formula	case	method	remark	result
OH-terminated amorphous HfO<sub>2</sub> (6.7 OH nm⁻²)	surface O atom (bonded to Hf, and to Si of the adsorbate; 0.2 Å above the adsorbate-free surface's top heavy atom) beside reacted SiBr4 (split into Br3Si (on O) and Br (on Hf)), coverage = 0.84/nm2	r2SCAN+rVV10	one small patch, and a learned potential made the glass; other products may be lower	bond length d(O-Hf) 2.04 angstrom; surface–adsorbate O–Si bond length 1.58 angstrom
O3 adsorbed on α-quartz SiO2(10-10) with 7.6 vicinal silanols per nm²	coverage 0.76 per nm², intact	r2SCAN+rVV10	-	deformation energy of the substrate 0.01 eV; ΔE<sub>def</sub> of the adsorbate 0.00 eV; interaction energy of the deformed adsorbate and surface -0.32 eV; ΔE<sub>c</sub>,nl on adsorption (nonlocal dispersion term) -0.15 eV; change in zero-point energy upon adsorption 0.03 eV; highest harmonic wavenumber of the adsorbate 1232 1/cm